Computed values

According to PET-OMat-S (machine-learned potential), AgAuSSe (space group R3m) has an elastic constant C11 of 71.83 GPa, an elastic constant C12 of 53.33 GPa, an elastic constant C13 of 44.20 GPa, an elastic constant C33 of 79.37 GPa and an elastic constant C44 of 4.66 GPa. According to PET-OMat-S (machine-learned potential), Bi3LaSe4 (space group #221) has an elastic constant C11 of 114.5 GPa, an elastic constant C12 of 10.82 GPa, an elastic constant C44 of -4.89 GPa and a highest zone-centre vibration of the computed cell of 124.8 cm⁻¹. According to SevenNet-l3i5 (machine-learned potential), SnHfS4 (space group #113) has an elastic constant C11 of -138.8 GPa, an elastic constant C12 of 284.8 GPa, an elastic constant C13 of 58.90 GPa, an elastic constant C33 of 125.7 GPa, an elastic constant C44 of 25.35 GPa and a highest zone-centre vibration of the computed cell of 380.0 cm⁻¹. According to DFT (PBEsol), Cu4OS (space group #215) (remark: doubtful) has an elastic constant C11 of 104.3 GPa and an elastic constant C12 of 96.16 GPa. According to EAM (force field), AlCu2Ti (space group #99) (remark: doubtful: it relaxed to a cell whose proportions differ from the given one's by over 8%) has an elastic constant C11 of 60.95 GPa, an elastic constant C12 of 80.43 GPa, an elastic constant C13 of 72.94 GPa, an elastic constant C33 of 99.64 GPa and an elastic constant C44 of 47.38 GPa. According to DFT (PBE), Ga2In2SbP3 (space group #160) (remark: doubtful: the cell is unstable against strain in DFT) has an elastic constant C11 of 43.11 GPa, an elastic constant C12 of 98.30 GPa, an elastic constant C13 of 28.60 GPa, an elastic constant C33 of 116.2 GPa and an elastic constant C44 of 27.75 GPa. At the DFT (PBEsol) level, Fe2AsI (space group #187) shows an elastic constant C11 of 96.65 GPa, an elastic constant C12 of 48.99 GPa, an elastic constant C13 of 40.30 GPa, an elastic constant C33 of 51.89 GPa, an elastic constant C44 of 14.24 GPa and a Poisson's ratio (Hill average) of 0.351. At the PET-OMat-S (machine-learned potential) level, ZrSiC2 (space group #160) shows an elastic constant C11 of 258.3 GPa, an elastic constant C12 of 95.66 GPa, an elastic constant C13 of 85.92 GPa, an elastic constant C33 of 335.5 GPa and an elastic constant C44 of -28.37 GPa.